Simulation summary

## zinc-blende SiC, Si-site Au (AuSi), 3C polytype, charge +1, spin 1, about C1 symmetry, nucleus: C with 3 Si at 1.86 to 1.87 Å and 1 Au at 2.12 Å, with the most spin
DD-PBE0 on HSE06 geometries results
remark: the ground state is unsure
isotropic ¹³C hyperfine coupling constant: 16.3 MHz
dipolar part of the ¹³C hyperfine interaction, (A∥ − A<sub>iso</sub>)/2: 16.5 MHz
Voronoi spin population of the atom: 0.372 electrons

## C [Fd-3m], substitutional Ga (GaC), charge 0, spin 1/2, about C3v symmetry, nucleus: C with 4 C at 1.53 to 1.55 Å, 2.34 Å from the atom with the most spin, mean of 3 alike
DD-PBE0 on HSE06 geometries results
isotropic ¹³C hyperfine coupling constant: 18.8 MHz
dipolar part of the ¹³C hyperfine interaction, (A∥ − A<sub>iso</sub>)/2: 5.78 MHz
Voronoi spin population of the atom: 0.040 electrons